Crystal & Symmetry & Method & Remark & Alloy formation enthalpy from the Cm parent compounds Ag4SiGeSe6 and Ag4SiGeS6 [meV per atom] \\
\hline
Ag4SiGeSe5S & Cm & DFT (LDA) & doubtful: it includes the strain energy of another functional's geometry & 10.04 \\